Computed values

At the r²SCAN level, Hf4TaFe5 (P4/mmm, no. 123) shows a mean Bader effective charge Q_B of Hf of 1.27 e, a mean Bader effective charge Q_B of Ta of 0.82 e and a mean Bader effective charge Q_B of Fe of -1.18 e.